First-principles data

* amorphous SiO$_2$ surface with an OH density of 4.1 nm⁻², WF6 adsorbed on a full inhibitor layer of acetic acid (bound by AcOH + OH* → C2H3O2* + H2O; 3.4 per nm²), less one molecule per cell,, in-plane cell area 1.45 nm², pressure of the gas 10 Pa: transition-state theory on ωB97M-V//r2SCAN+rVV10 (remark: not checked against measurements; one patch of a glass that a learned potential made; the slab has a lower form; with estimated vibrations) log10 of the equilibrium fractional coverage by the intact molecule at 400 °C, ignoring reactions -9.6